Compound & Space group & System & Theory & Result \\
\hline
Ti$_{4}$In$_{3}$B$_{2}$ (titanium indium boride) & No. 47 & - & DFT (r2SCAN) & net magnetization 0.0 μ_B/atom \\
intermetallic Mg$_{9}$CoPd$_{2}$Au$_{6}$ & No. 162 & double counting: fixed, bands: r2scan, kelvin: 600 & r2SCAN+DMFT at 600 K with a fixed double counting, paramagnetic & PM-state E$_{gap}$ (DMFT) 0.0 eV; DMFT long-time local moment along one axis in the paramagnetic state, maximum over sites 0.90 μB; largest equal-time local moment along one axis in DMFT 1.40 μB \\
In3C2 & P-1 & - & DFT (r2SCAN) & ρ 5.93 g cm⁻³; E$_{coh}$ per atom 4.46 eV/atom; N(E$_{F}$) 0.28 per eV per atom \\
intermetallic Sc$_{2}$NiCu & No. 221 & - & DFT (r2SCAN) & ρ 5.43 g cm⁻³; E$_{compound}$ − E$_{competing}$ phases 3 meV atom⁻¹; E$_{coh}$ per atom 4.52 eV/atom; N(E$_{F}$) 0.72 per eV per atom \\